Calculated properties

crystal	space group	system	functional	largest paramagnetic-state d-shell local moment at long times [μB]	largest instantaneous d-shell magnetic moment [μB]
tetragonal Co3Ni4	I4/mmm	Ag-for-Ni substitution (site 2 of 2), 25% Ag	PBEsol+DMFT	1.421	1.788